r2SCAN+U predicts that V2BaF6 (space group P-31m, #162) has an occupation n_5p per Ba atom of 5.9, an occupied Ba 5p band center relative to the valence band maximum of -13.14 eV, an occupation n_3d per V atom of 3.4, an occupied V 3d band center relative to the valence band maximum of -0.74 eV, an occupation n_2p per F atom of 5.7 and an occupied F 2p band center relative to the valence band maximum of -6.16 eV.